We ran r2SCAN+U on TlCoO3 [Pnma] and found that its V/N is 10.3 Å³ per atom.
We ran r2SCAN+rVV10 on HgTe6 [C2/c] and found that its V/N is 32.9 Å³ per atom.